First-principles data

We ran GGA-PBEsol on the (110) surface of TiRhCu [I4mm] (11.1 Å film) and found that its workfunction is 4.55 eV.
We ran HSE on a gallium atom occupying a zinc lattice site (GaZn) in ordered Hg0.6Zn0.4Te [Cm, no. 8] (1 in 6) and found that its calculated largest gap near EF is 0.405 eV and its calculated occupied-unoccupied gap is 0.000 eV.
We ran r²SCAN on a neutral magnesium vacancy (VMg) (next to 2 Ag, 9 Mg and 3 Rh) in Mg3RhAg [Cmcm, no. 63] (30-atom cell) and found that its DOS within ~0.4 eV of EF is 0.391 states/eV per atom.
We ran r²SCAN on a (11-20) film of Mg2PbS3 (about 8 Å thick (on the ordered crystal's own axes), with Sn for the outermost Pb) and found that its E_vac − E_VBM is 5.37 eV.
We ran DFT-LDA on a copper atom occupying a tellurium lattice site (CuTe) (site 1 of 5) in Ga7Te10 [R32, no. 155] (1 in 20) and found that its calculated largest gap near EF is 0.325 eV and its calculated occupied-unoccupied gap is 0.000 eV.
We ran r²SCAN on a neutral indium vacancy (VIn) (site 1 of 6) in In6AlAs4Sb3 [R3m, no. 160] (42-atom cell, from the pure elements) and found that its defect formation enthalpy ΔHf is 2.45 eV.
We ran MACE-MPA-0 (machine-learned potential) on a neutral oxygen interstitial (O_i) in ordered Ge0.5Si6.5C [Cm, no. 8] (32-atom cell, from the pure elements) and found that its defect formation enthalpy ΔHf is -3.12 eV.
When a cadmium atom occupying a niobium lattice site (CdNb) in lithium niobite [P6_3/mmc, no. 194] (1 in 8) is calculated with vdW-DF2 (remark: doubtful: it includes the strain energy of another functional's geometry), the ΔE_sub is 5.81 eV.
When Ca2Cu2Sn (0 1 0) [C2/c, no. 15] (11.2 Å film) is calculated with GGA-PBEsol, the workfunction is 3.31 eV.
When a chromium atom occupying a niobium lattice site (CrNb) (site 2 of 3) in TiNb7 [I4/mmm, no. 139] (1 in 28) is calculated with r²SCAN, the DOS within ~0.4 eV of EF is 1.439 states/eV per atom.
When Cu4ZnCoPb2Se8 [Amm2, no. 38] is calculated with GGA-PBEsol, the mean atomic volume is 22.8 Å3/atom.
When the (10-10) surface of Ti2Al [P63/mmc] (7.8 Å film) is calculated with r²SCAN+rVV10, the DOS within ~0.2 eV of EF is 1.469 states/eV per atom.
When Sc2CoSiGe (0 1 0) [C2/m, no. 12] (5.9 Å film) is calculated with GGA-PBEsol, the workfunction is 4.03 eV.
When AgAu2I4 [C2] is calculated with HSE, the DOS within ~0.4 eV of EF is 0.552 states/eV per atom.
We ran r²SCAN on a neutral hydrogen interstitial (H_i) in HgMnO3 [R-3, no. 148] (30-atom cell) and found that its net spin magnetisation per cell is 1 μ_B and its largest local magnetic moment (spin contribution) is 3.321 μ_B.
We ran HSEsol on Mn3Co4Ga [I4/mmm, no. 139] and found that its net spin moment is 2.02 μB per atom.
We ran r²SCAN on TaRhCuGa [F-43m, no. 216] and found that its mean atomic volume is 14.4 Å3/atom.
When the (100) surface of LaRhSn2 [Cmcm] (11.3 Å film) is calculated with r²SCAN, the workfunction is 3.76 eV.
We ran GGA-PBEsol on a neutral oxygen interstitial (O_i) in Zr3TaN2 [Cmcm, no. 63] (24-atom cell) and found that its DOS within ~0.4 eV of EF is 0.450 states/eV per atom.
We ran r²SCAN on CsBeBr3 [Cmc2_1, no. 36] and found that its mean atomic volume is 33.7 Å3/atom.
We ran HSE on clinopyroxene cobalt metagermanate (0 0 1) (9.9 Å film) and found that its largest local magnetic moment (spin contribution) is 2.704 μ_B.
When a (110) film of HfZrAg2 (about 7 Å thick, with Ti for the outermost Zr) is calculated with r²SCAN, the DOS within ~0.2 eV of EF is 0.645 states/eV per atom, the spin polarization near the Fermi level is 8.46 % and the largest local magnetic moment (spin contribution) is 1.186 μ_B.
When the (010) surface of TiSnS4 [P21/c] (9.2 Å film) is calculated with HSE (remark: doubtful: it includes the strain energy of another functional's geometry), the γ_surf is -0.41 J/m^2.
When Pb2BaBN3 [P4/mmm] is calculated with r²SCAN, the cell length a is 4.078 Å, the unit-cell parameter c is 8.046 Å, the calculated density is 7.504 g cm⁻³, the ⟨dNN⟩ is 1.940 Å and the mean shortest distance from Pb to any other atom is 2.284 Å.
We ran DFT-LDA on MgZnSiO4 [Cm, no. 8] and found that its calculated energy gap is 2.35 eV.
We ran DSH on Hf substituting for Ta in TlTaF6 [Fm-3m] (1 in 4) (remark: doubtful) and found that its net spin magnetisation per cell is 1 μ_B and its largest local magnetic moment (spin contribution) is 0.483 μ_B.
When a vanadium atom occupying a hafnium lattice site (next to 2 S and 4 Se) in a sheet of Hf2Zr3S7Se3 (1 in 4) is calculated with HSE, the ΔE_sub is 2.37 eV.
When the (010) surface of CaBiS2Br [C2/m] (4.0 Å film) is calculated with r²SCAN, the conduction band minimum below the vacuum level is 3.57 eV.
We ran r²SCAN on Ba2HfFeO6 [Fm-3m, no. 225] and found that its cell length a is 8.108 Å.
When CsAuC2 (1 1 0) [P4/mmm, no. 123] (16.7 Å film) is calculated with TASK, the E_vac − E_VBM is 4.33 eV.
When the (100) surface of Cu2AlBSe4 [I-4] (10.8 Å film) is calculated with HISS+SOC, the calculated smallest valence-to-conduction band gap at the same k-point is 1.667 eV.
We ran rev-vdW-DF2 on Nb5Te4 [I4/m, no. 87] and found that its DOS within ~0.4 eV of EF is 0.650 states/eV per atom.